{"compound": "trigonal intermetallic Nb4V2Mo3", "space_group": "P-3m1", "system": "under biaxial strain of +2% in the (0001) plane, other dimensions fixed", "method": "r²SCAN", "mean nearest-neighbour distance [Å]": 2.675, "minimum first-shell distance around Nb [Å]": 2.689, "d_max from Nb to its first coordination shell [Å]": 2.845}
{"compound": "tetragonal intermetallic Ru2NiGa2", "space_group": "I4mm", "system": "at the lattice parameters of Ru2NiAl2", "method": "r²SCAN", "mean nearest-neighbour distance [Å]": 2.529, "first-shell ⟨d⟩ at the Ga site [Å]": 2.655}
{"compound": "rhombohedral Sn2Cd3Se2Te3", "space_group": "R-3m", "system": "at the lattice parameters of Sn2Ge3Se2Te3", "method": "r²SCAN", "mean nearest-neighbour distance [Å]": 2.969, "average of the 6 shortest interatomic distances from the Cd site [Å]": 2.929}
{"compound": "monoclinic Ni2VPO7", "space_group": "Cm", "system": "magnetic ordering: UUD", "method": "GGA-PBEsol", "mean nearest-neighbour distance [Å]": 1.683}
{"compound": "monoclinic SnTeS4", "space_group": "P2/m", "system": "[100]–[010] shear strain: +1.5%", "method": "HSE06+D3", "mean nearest-neighbour distance [Å]": 2.579, "minimum first-shell distance around Sn [Å]": 2.566, "d_max from Sn to its first coordination shell [Å]": 2.569}
{"compound": "Ba2RuPdZn", "space_group": "Imm2", "system": "on the lattice of Ca2RuPdZn", "method": "r²SCAN", "mean nearest-neighbour distance [Å]": 2.705, "average of the 15 shortest interatomic distances from the Ba site [Å]": 3.308}
{"compound": "Sn2BiAsSe5", "space_group": "Cmc21", "system": "on the lattice of Sn2BiSbSe5", "method": "GGA-PBEsol", "mean nearest-neighbour distance [Å]": 2.749, "average of the 6 shortest interatomic distances from the As site [Å]": 2.736}
{"compound": "monoclinic In3GeBi", "space_group": "P21/m", "system": "at the lattice parameters of In3SnBi", "method": "GGA-PBEsol", "mean nearest-neighbour distance [Å]": 3.076, "average of the 12 shortest interatomic distances from the Ge site [Å]": 3.255}
{"compound": "tetragonal YInOTe2", "space_group": "P4/nmm", "system": "at the lattice parameters of YInOSe2", "method": "r²SCAN", "mean nearest-neighbour distance [Å]": 2.534, "first-shell ⟨d⟩ at the Te site [Å]": 2.796}
{"compound": "LaSH", "space_group": "P-6m2", "system": "on the lattice of YSH", "method": "GGA-PBEsol", "mean nearest-neighbour distance [Å]": 2.365, "average of the 3 shortest interatomic distances from the La site [Å]": 2.137}
{"compound": "hexagonal intermetallic NbMnAl", "space_group": "P63/mmc", "system": "at the lattice parameters of NbMnGa", "method": "GGA-PBEsol", "mean nearest-neighbour distance [Å]": 2.553, "average of the 11 shortest interatomic distances from the Al site [Å]": 2.711}
{"compound": "orthorhombic intermetallic AgAu2Pb", "space_group": "Cmc21", "system": "under biaxial strain of -2.25% in the (100) plane, other dimensions fixed", "method": "GGA-PBEsol", "mean nearest-neighbour distance [Å]": 2.783, "minimum first-shell distance around Ag [Å]": 2.759, "d_max from Ag to its first coordination shell [Å]": 3.316}